Simulation summary

r²SCAN+rVV10 gives a surface Hf atom (bonded to 6 O, and to O of the adsorbate; 3.2 Å below the adsorbate-free surface's top heavy atom) beside reacted MeSO3H (split into CH3O3S (on Hf) and H (on O)) on non-crystalline HfO2 carrying 6.7 OH per nm² of surface (0.84 nm⁻² coverage) (remark: one small patch, and a learned potential made the glass; other products may be lower) a smallest bond length d(Hf–O) of 2.04 Å, a longest Hf–O bond length of 2.33 Å and an interatomic distance of the Hf-O bond (substrate to adsorbate) of 2.30 Å.